- amorphous phase of InGaZnO4 (270 K/ps quench), Zn atom (with a share of the trapped electrons; neighbours O at 1.89, 1.94 and 2.07 Å; nearest metal In at 2.50 Å; 3.5 Å from the defect) at interstitial H (charge -1; as a hydroxyl; nearest metals Ga at 2.5 Å, Zn at 2.6 Å, Ga at 2.6 Å, In at 2.8 Å and Ga at 3.0 Å): HSE06 ΔSCF on r²SCAN geometries (remark: not checked against measurements; a learned potential made the glass; metals trap two of the electrons, and in HSE06 such forms are almost never as stable as charge +1; includes a lasting rearrangement of the glass; without the cell's charged background, about 0.2 eV higher per unit of positive charge) Zn 2p core-level shift (CLS) from the mean Zn binding energy in the pristine film -0.43 eV